AlInCdSe₃Te (P1) / DFT-PBEsol / min. optical phonon freq. at Γ (imag. as negative): 53.52 cm^-1
ordered In₀.₇₅Ga₀.₂₅P₀.₇₅Sb₀.₂₅ (R3m) / r²SCAN+SOC / calculated band gap Eg: 0.25 eV
In₂Sc₂C (R3̄m) / optPBE-vdW / N(E) within ~0.2 eV of EF: 0.583 states/eV per atom
ordered KBa₀.₅Sr₀.₅I₃ (R3) / WC (remark: doubtful: it includes the strain energy of another functional's geometry) / ΔEf: -1.79 eV atom⁻¹
In₃Ru (P4₂/mnm), +1.2% (110) biaxial strain / DFT-r2SCAN (remark: without LO-TO splitting) / ω_max(Γ): 250 cm^-1
Sc2N (P63mc), +3.6% biaxial strain in the (11-20) plane, other dimensions held / DFT-r2SCAN (remark: without LO-TO splitting) / ω_max(Γ): 439 cm^-1
Ti₃VC₂N₂ (P4/mmm) / GFN1-xTB (tight binding) / bulk modulus B: 252 GPa
GeSi₈C (R3m) / r²SCAN+SOC / N(E) within ~0.2 eV of EF: 0.041 states/eV per atom
ordered Na₂AgBr₁.₅Cl₁.₅ (Amm2) / DFT (LDA) / calculated band gap Eg: 1.51 eV
Cu2CdSiSeTe3 (Cm), -1% uniaxial strain along [100] / HISS / min. optical phonon freq. at Γ (imag. as negative): 49.66 cm^-1
SbGa3N2As2 (P3m1) / DFT (LDA) / ΔEf: -0.17 eV atom⁻¹
V₂B₃ (Cmcm), uniaxially strained by +3% along [100] / DFT-HSE06 / N(E) within ~0.2 eV of EF: 0.308 states/eV per atom / strain energy: 11.30 meV atom⁻¹ / uniaxial tensile stress (negative in compression): 14.57 GPa
Ir₂RhSc (P4/mmm) / DFT-PBEsol / min. optical phonon freq. at Γ (imag. as negative): 124.3 cm^-1
MoRe₂S₄Se₂ (P6̄m2) / HSE06+D3(BJ) / magnetic moment: 0.20 Bohr magnetons per atom
VHf2WC4 (Pmmm) / DFT-r2SCAN / N(E) within ~0.2 eV of EF: 0.410 states/eV per atom
Al₂B₃P₄Sb (R3m) / DFT-HSE06 / calculated minimum direct band gap: 1.778 eV
Zr4Ni4AlGaSb2 (I-4) / DFT-PBEsol / bulk modulus B: 137 GPa
Au₂Nb (I4/mmm) / WC / c13: 174.9 GPa / c33: 249.9 GPa / c44: 99.39 GPa / ν_VRH: 0.361 / longitudinal wave speed cL in a polycrystal: 4.197 km/s / polycrystalline shear wave velocity: 1.957 km/s
TlIr₅ (Cmmm) / DFT-r2SCAN / volume per atom: 15.4 A^3/atom
Cd₃SSe₂ (Cc) / r²SCAN+rVV10 (remark: doubtful: it includes the strain energy of another functional's geometry) / ΔEf: -0.74 eV atom⁻¹
Be₂TeO (P4̄m2) / r²SCAN+D3(BJ) / N(E) within ~0.4 eV of EF: 0.097 states/eV per atom
spinel calcium indium sulfide / DFT-HSE06 / calculated band gap Eg: 2.75 eV; vs measured: optical gap = 2.03 eV (powder, direct, hydrothermal microspheres, UV-Vis DRS Tauc plot)
Ca2NiAuIn4 (Amm2) / DFT-HSE06 / min. optical phonon freq. at Γ (imag. as negative): 69.21 cm^-1
GaIn₂P₃ (Cmc2₁) / PET-MAD-S 1.6 (machine-learned potential) (remark: without LO-TO splitting) / ω_max(Γ): 360 cm^-1